We ran r2SCAN+rVV10 on the reaction Ru(EtCp)(dmpd) → Ru(EtCp)* + dmpd* (Ru(EtCp)(dmpd) = (2,4-dimethylpentadienyl)(ethylcyclopentadienyl)ruthenium) on pristine C54-TiSi2(001) (surface cell area 1.57 nm²) (remark: this method missed its lab check on barriers; a higher saddle may lie on the way; the adsorbed molecule has a nearly broken bond; the saddle may be that of another motion; the slab has a lower form) and found that its surface reaction barrier starting from the adsorbed state is 0.73 eV.